r²SCAN+rVV10 run on S8 Sb3 Te2 (space group No. 12) finished: color coordinate L* = 70, a* coordinate in CIELAB color space = 2, CIELAB b* (+ yellow, − blue) = -1, colour coordinate C* (CIELAB) = 2
r²SCAN+U run on Ba2LaUO6 (space group I4/m) finished: m_e* = 3.10 m_0
r²SCAN+rVV10 shifted to the HSE06 gap run on Ce1 K2 Te4 Y1 (space group No. 10) finished: long-wavelength refractive index = 2.34, optical dielectric constant = 5.50, optical constant n at 589 nm = 2.53, double refraction at long wavelengths = 0.142, birefringence (λ = 589 nm) = 0.212, optical absorption edge at 1 μm⁻¹ (direct transitions only) = 3.08 eV
r²SCAN run on Ba1 Ga3 In1 (space group No. 107) finished: Im ε_inter at ħω = 3 eV = 17, Im ε_inter at ħω = 5 eV = 4.7
r²SCAN+rVV10 run on Fr1 Pm1 Se2 (space group No. 166) finished: electron density-of-states effective mass = 1.2 m_0, conduction band effective density of states N_c at 300 K = 3.2e+19 per cm³, ΔE to next CB = 2.05 eV, valence-band hole effective mass = 0.84 m_0, valence band DOS mass = 1.7 m_0, effective density of states in the valence band at 300 K = 5.6e+19 per cm³
r²SCAN run on Co4 Fe3 Ga1 (space group No. 123) finished: Co atomic magnetic moment μ(Co) = 1.70 μB, Ga atomic magnetic moment μ(Ga) = -0.07 μB
r²SCAN run on C1 N2 S2 Y6 (space group No. 12) finished: elastic constant C11 = 199 GPa, elastic constant C12 = 58.3 GPa, elastic constant C13 = 64.5 GPa, elastic constant C22 = 189 GPa, elastic constant C23 = 55.6 GPa, elastic constant C33 = 208 GPa
r²SCAN run on Fe5 Pd1 (space group No. 65) finished: NN Fe–Fe separation = 2.43 angstrom, shortest Fe–Pd bond length = 2.54 angstrom